First-principles data

hexagonal GaN, sulfur-lithium pair (S_{N}–Li_{Ga}), charge 0, spin 1/2, about Cs symmetry, nucleus: Ga with 4 N at 1.93 to 1.94 Å, 1.94 Å from the atom with the most spin, mean of 2 alike / r2SCAN on HSE06 geometries (remark: the isotropic part lacks core polarization; in a test radical the isotropic part was over 25% off the all-electron value) / isotropic ⁶⁹Ga hyperfine coupling a: -101 MHz / axial ⁶⁹Ga hyperfine coupling b (A∥ = a + 2b): 1.36 MHz